- formation of PtH(CH3)2Cl from Pt(CH3)2 and HCl by gas-phase oxidative addition: ωB97X-D3(BJ) Pt Hirshfeld charge (first reactant) 0.17 e, length of the reacting Cl–H bond in the second reactant 1.28 Å, Mayer bond order of the second reactant's reacting chlorine–hydrogen bond 0.99, Hirshfeld partial charge on the Cl atom of the second reactant -0.13 e
- the gas-phase oxidative addition Pt(PF3)3 + Si2H6 → Pt(SiH3)2(PF3)3: ωB97X-D3(BJ) Pt Hirshfeld charge (first reactant) -0.03 e, r_Si–Si (reacting bond, reactant 2) 2.33 Å, Si-Si Mayer bond order (reacting bond, second reactant) 0.95, net atomic charge of the reacting Si in reactant 2 by Hirshfeld partitioning 0.2 e